* Ag2C2N2OS in #6: r²SCAN (remark: doubtful: it includes the strain energy of another functional's geometry) ΔH_mix relative to AgNCO (P21/m) and AgNCS (P21/m) 32.8 meV/atom